Computed values

Mn3Ge in I4/mmm, +1% biaxial strain in the (100) plane by GGA-PBEsol (remark: not the ground state) -> net magnetization 1.2 μB/atom [measured: unstrained Mn3Ge (D0_22, I4/mmm): saturation moment per atom 0.23 μB (298 K, composition Mn3.4Ge)]